DFT results

Task: estimate the r2SCAN+U+rVV10 shifted to the HSE06 gap result for KScVCl6 [No. 163].
Answer: direct absorption onset at α = 1 μm⁻¹ 3.41 eV, calculated onset–gap separation (E_onset − E_gap) 0.08 eV, direct absorption onset at α = 10 μm⁻¹ 3.48 eV, α_direct at λ = 589 nm 0.00 per μm and theoretical maximum power conversion efficiency of a 0.5 μm thick solar cell from direct absorption 1.0 %

Task: estimate the r2SCAN+rVV10 shifted to the HSE06 gap result for C3H9Cl4SSb [No. 15].
Answer: direct absorption onset at α = 1 μm⁻¹ 3.79 eV, calculated onset–gap separation (E_onset − E_gap) 0.00 eV, direct absorption onset at α = 10 μm⁻¹ 3.84 eV, α_direct at λ = 589 nm 0.00 per μm and theoretical maximum power conversion efficiency of a 0.5 μm thick solar cell from direct absorption 0.3 %

Q: What does r2SCAN shifted to the HSE06 gap give for Ag3SnF7 [Cm]?
A: The direct absorption onset at α = 1 μm⁻¹ is 3.39 eV, the calculated onset–gap separation (E_onset − E_gap) is 0.51 eV, the direct absorption onset at α = 10 μm⁻¹ is 5.48 eV, the α_direct at λ = 589 nm is 0.00 per μm and the theoretical maximum power conversion efficiency of a 0.5 μm thick solar cell from direct absorption is 2.1 %.

Q: What does r2SCAN+rVV10 shifted to the HSE06 gap give for CsK2I3 [Immm]?
A: The direct absorption onset at α = 1 μm⁻¹ is 4.94 eV, the calculated onset–gap separation (E_onset − E_gap) is 0.04 eV, the direct absorption onset at α = 10 μm⁻¹ is 5.65 eV, the α_direct at λ = 589 nm is 0.00 per μm and the theoretical maximum power conversion efficiency of a 0.5 μm thick solar cell from direct absorption is 0.0 %.

Task: estimate the r2SCAN+U+rVV10 shifted to the HSE06 gap result for Rb2LiVCl6 [No. 12].
Answer: direct absorption onset at α = 1 μm⁻¹ 3.15 eV, calculated onset–gap separation (E_onset − E_gap) 0.06 eV, direct absorption onset at α = 10 μm⁻¹ 4.24 eV, α_direct at λ = 589 nm 0.00 per μm and theoretical maximum power conversion efficiency of a 0.5 μm thick solar cell from direct absorption 0.5 %

Q: What does r2SCAN+rVV10 shifted to the HSE06 gap give for La2S3 (lanthanum(III) sulfide) [No. 167]?
A: The direct absorption onset at α = 1 μm⁻¹ is 3.70 eV, the calculated onset–gap separation (E_onset − E_gap) is 0.06 eV, the direct absorption onset at α = 10 μm⁻¹ is 3.79 eV, the α_direct at λ = 589 nm is 0.00 per μm and the theoretical maximum power conversion efficiency of a 0.5 μm thick solar cell from direct absorption is 0.5 %.

Task: estimate the r2SCAN+rVV10 shifted to the HSE06 gap result for Rb2SnBr4 [No. 65].
Answer: direct absorption onset at α = 1 μm⁻¹ 3.71 eV, calculated onset–gap separation (E_onset − E_gap) 0.34 eV, direct absorption onset at α = 10 μm⁻¹ 4.37 eV, α_direct at λ = 589 nm 0.00 per μm and theoretical maximum power conversion efficiency of a 0.5 μm thick solar cell from direct absorption 0.5 %

Q: What does r2SCAN+U shifted to the HSE06 gap give for KBe2MoF8 [No. 148]?
A: The direct absorption onset at α = 1 μm⁻¹ is 6.97 eV, the calculated onset–gap separation (E_onset − E_gap) is 2.37 eV, the direct absorption onset at α = 10 μm⁻¹ is 7.17 eV, the α_direct at λ = 589 nm is 0.00 per μm and the theoretical maximum power conversion efficiency of a 0.5 μm thick solar cell from direct absorption is 0.0 %.

Task: estimate the r2SCAN+U shifted to the HSE06 gap result for CoTa2O6 (cobalt tantalate) [No. 150].
Answer: direct absorption onset at α = 1 μm⁻¹ 4.05 eV, calculated onset–gap separation (E_onset − E_gap) 0.16 eV, direct absorption onset at α = 10 μm⁻¹ 4.32 eV, α_direct at λ = 589 nm 0.00 per μm and theoretical maximum power conversion efficiency of a 0.5 μm thick solar cell from direct absorption 0.0 %

Q: What does r2SCAN+U shifted to the HSE06 gap give for CoFeCrO4 [P41]?
A: The direct absorption onset at α = 1 μm⁻¹ is 3.10 eV, the calculated onset–gap separation (E_onset − E_gap) is 0.15 eV, the direct absorption onset at α = 10 μm⁻¹ is 3.27 eV, the α_direct at λ = 589 nm is 0.00 per μm and the theoretical maximum power conversion efficiency of a 0.5 μm thick solar cell from direct absorption is 3.3 %.

Q: What does r2SCAN shifted to the HSE06 gap give for Ba3PaF10 [No. 63]?
A: The direct absorption onset at α = 1 μm⁻¹ is 4.17 eV, the calculated onset–gap separation (E_onset − E_gap) is 0.92 eV, the direct absorption onset at α = 10 μm⁻¹ is 9.18 eV, the α_direct at λ = 589 nm is 0.00 per μm and the theoretical maximum power conversion efficiency of a 0.5 μm thick solar cell from direct absorption is 0.1 %.

Q: What does r2SCAN+rVV10 shifted to the HSE06 gap give for C12H24N6O6S4 [No. 2]?
A: The direct absorption onset at α = 1 μm⁻¹ is 4.40 eV, the calculated onset–gap separation (E_onset − E_gap) is 0.00 eV, the direct absorption onset at α = 10 μm⁻¹ is 4.41 eV, the α_direct at λ = 589 nm is 0.00 per μm and the theoretical maximum power conversion efficiency of a 0.5 μm thick solar cell from direct absorption is 0.0 %.

Task: estimate the r2SCAN+U shifted to the HSE06 gap result for Li5CrBr2Cl6 [No. 65].
Answer: direct absorption onset at α = 1 μm⁻¹ 3.87 eV, calculated onset–gap separation (E_onset − E_gap) 0.30 eV, direct absorption onset at α = 10 μm⁻¹ 4.05 eV, α_direct at λ = 589 nm 0.00 per μm and theoretical maximum power conversion efficiency of a 0.5 μm thick solar cell from direct absorption 0.2 %

Q: What does r2SCAN shifted to the HSE06 gap give for NaUVO6 [No. 14]?
A: The direct absorption onset at α = 1 μm⁻¹ is 3.89 eV, the calculated onset–gap separation (E_onset − E_gap) is 0.04 eV, the direct absorption onset at α = 10 μm⁻¹ is 4.22 eV, the α_direct at λ = 589 nm is 0.00 per μm and the theoretical maximum power conversion efficiency of a 0.5 μm thick solar cell from direct absorption is 0.1 %.

Q: What does r2SCAN shifted to the HSE06 gap give for Mg4CdS5 [No. 119]?
A: The direct absorption onset at α = 1 μm⁻¹ is 3.77 eV, the calculated onset–gap separation (E_onset − E_gap) is 0.03 eV, the direct absorption onset at α = 10 μm⁻¹ is 4.61 eV, the α_direct at λ = 589 nm is 0.00 per μm and the theoretical maximum power conversion efficiency of a 0.5 μm thick solar cell from direct absorption is 0.3 %.

Task: estimate the r2SCAN shifted to the HSE06 gap result for Hf2ON2 [No. 9].
Answer: direct absorption onset at α = 1 μm⁻¹ 3.59 eV, calculated onset–gap separation (E_onset − E_gap) 0.02 eV, direct absorption onset at α = 10 μm⁻¹ 3.84 eV, α_direct at λ = 589 nm 0.00 per μm and theoretical maximum power conversion efficiency of a 0.5 μm thick solar cell from direct absorption 0.9 %